First-principles data

With HISS+SOC, we obtain for a neutral missing S atom (next to 2 Cd and 2 Zn) in rhombohedral Cd₂ZnS₂Se in R3 (calculated in a cell of 48 atoms) a calculated largest spacing between adjacent energy levels near the Fermi level of 2.374 eV and a calculated energy separation between the highest filled and lowest empty states of 2.374 eV.
Calculations on tetragonal RuIr₈ (110) in I4/mmm (film thickness 11.5 Å) with DFT-HSE06 yield a calculated band gap of 0.00 eV.
Calculations on Cu-site Au in hexagonal Ti₄CuGaN₂ in P-6m2 (site fraction 1/4) with DFT-r2SCAN yield an energy of substitution of -1.08 eV.
Calculations on orthorhombic CaSn₂Te₃ (100) in Immm (film thickness 11.2 Å) with DFT-HSE06 yield an average nearest-neighbor distance of 3.081 angstrom, a film thickness t from the outermost nuclear positions of 9.158 angstrom and a minimum atomic pair distance r_min of 2.995 angstrom.
With DFT-r2SCAN, we obtain for a neutral missing Au atom (14-fold site) in triclinic CaPd₂Au₁₀ in P-1 (calculated in a cell of 26 atoms) an average DOS within approximately ±0.4 eV of the Fermi level of 0.318 states/eV per atom.
With DFT (LDA), we obtain for Cd-site Ag in tetragonal Cs₂MgCdP₂ in P-4m2 (site fraction 1/8) a calculated largest spacing between adjacent energy levels near the Fermi level of 0.914 eV and a calculated energy separation between the highest filled and lowest empty states of 0.000 eV.
With r2SCAN+rVV10, we obtain for Au-site Cd in cubic BaAuGe in P2₁3 (site fraction 1/8) an energy of substitution of 0.83 eV.
Calculations on a neutral Te antisite on the S site in orthorhombic Mg₄STe₃ in Pmm2 (calculated in a cell of 32 atoms) with DFT-HSE06 yield a calculated largest spacing between adjacent energy levels near the Fermi level of 2.872 eV and a calculated energy separation between the highest filled and lowest empty states of 2.872 eV.